DFT results

Crystal; Symmetry; System; Method; Remark; Result
Bi3S4(40-1) surface; C2/m; half a layer of Bi termination above S; r2SCAN+rVV10; -; WF 4.22 eV
Sr3Pd3Zn; Cmcm; (100) surface, ending in Sr3Pd3Zn over Sr3Pd3Zn; r2SCAN; -; WF 2.81 eV
BABF; P-62c; neutral Ba vacancy, at the Ba-rich extreme; r2SCAN; -; "formation energy before geometry optimization 13.55 eV; change in total magnetic moment 2 μB"
AgCdInSe3; Cm; Cd vacancy; r2SCAN+rVV10 with HSE06 band edges; further charges may be stable; "N_unpaired (q = -1) 1; N_unpaired (q = -2) 0.00"
ErCuSn(21-30) surface; P63/mmc; Cu (out of CuSn) termination above Sn (out of CuSn) and 2 Er; r2SCAN; -; surface relaxation Δz of the outer Cu atoms (relative to the slab center, outward positive) -0.35 Å
spinel MnSc2Se4(110) surface; -; half a layer of Sc termination above Se; r2SCAN; -; surface relaxation Δz of the outer Sc atoms (relative to the slab center, outward positive) -0.35 Å
titanium digermanide; P6222; neutral Ge vacancy, at the Ge-rich extreme; r2SCAN; -; "formation energy before geometry optimization 2.02 eV; change in total magnetic moment 0.0 μB"
alpha-quartz germania; -; Ge-site Y adjacent to O-site N; HSE06; "N_O–Y_Ge can rearrange into a lower defect; the host may rearrange around N_O–Y_Ge(+1); Y_Ge can rearrange into a lower defect"; binding energy Eb (isolated defects minus complex) for EF at midgap 0.52 eV
Zr0.5Ti0.5Si; Pnma; random alloy; r2SCAN; -; cell volume per atom 16.3 Å3/atom
CaIr2P2(10-11) surface; P3221; half a layer of Ir termination above P, from the bulk band edges; r2SCAN; -; IP 4.63 eV
KBi2CuS4(110) surface; Cmc21; S termination above K; r2SCAN; -; surface formation energy 0.42 J m-2
hexagonal strontium nickelate(10-10) surface; -; Sr termination above O; r2SCAN+U; -; surface relaxation Δz of the outer Sr atoms (relative to the slab center, outward positive) -0.25 Å